[optB88-vdW//r²SCAN+rVV10] amorphous HfO₂ bearing 6.7 fluorine atoms per square nanometer, tricarbonyl(trimethylenemethane)ruthenium adsorbed on a full inhibitor layer of aniline (bound by aniline → aniline*; 3.3 per nm²), less one molecule per cell,, A = 1.19 nm² per cell (remark: not checked against measurements; one patch of a glass that a learned potential made; the slab has a lower form): non-dissociative adsorption energy (negative if bound) = -0.96 eV
[r²SCAN+rVV10] bare TiN(100), TiBr4 adsorbed on a full inhibitor layer of aniline (bound by aniline → C6H6N* + ½ H2; 4.5 per nm²), less one molecule per cell,, 1.78 nm² cell (remark: not checked against measurements): non-dissociative adsorption energy (negative if bound) = -0.66 eV